First-principles data

- cubic strontium titanium trioxide in No. 221, vanadium-for-titanium substitution, V doping level: 25%: HSE06 hybrid DFT calculated max. energy gap near EF 2.059 eV, calculated E_gap (HOMO-LUMO) 0.000 eV, M_tot per cell 1 μ_B, largest local spin magnetic moment μ_spin 0.856 μ_B [lab value: undoped SrTiO3 (Pm-3m): band gap = 3.2 eV (bulk)]